DFT results

formula & space group & case & theory & remark & result \\
\hline
molybdenum (Mo) & - & thin (111)-oriented layer, around 8 angstroms thick, outermost molybdenum swapped out for niobium & AM05 & - & work function 3.51 eV \\
(100) LaPd$_2$As$_2$ surface & I4/mmm & 8.5 Å thick & LDA & doubtful & density of states within about 0.2 eV of the Fermi level 0.504 states/eV per atom \\
ordered In$_{0.75}$Al$_{0.125}$Ga$_{0.125}$N & Cm & - & GFN1-xTB (tight binding) & - & volume 16.1 Å³/atom \\
Si$_4$Ge$_3$C & P$\bar{4}$3m & neutral C vacancy, 32-atom simulation cell & PW91 & - & density of states within about 0.4 eV of the Fermi level 0.219 states/eV per atom \\